Calculated properties

* reaction C2H4* → 2 CH2* on N-terminated ε-TaN(10-11): r²SCAN+rVV10//rev-vdW-DF2 (remark: not checked against measurements) ΔE_rxn (species adsorbed separately) -0.22 eV
* a-Si3N4 slab terminated by NH2 (4.3 nm⁻²) and NH (4.3 nm⁻²), reaction [C2H3O2]* + MoF6 → F* + [C2H3O2]MoF5 at a full inhibitor layer of acetic acid (bound by AcOH + NH2* → C2H3O2* + NH3; 4.3 per nm²), less one molecule per cell,, A = 1.16 nm² per cell: HSE06-D3(BJ)//r²SCAN+rVV10 (remark: not checked against measurements; its edge-sharing tetrahedra may be unusually reactive; one patch of a glass that a learned potential made; the slab has a lower form) E(separated products) − E(separated reactants) 0.00 eV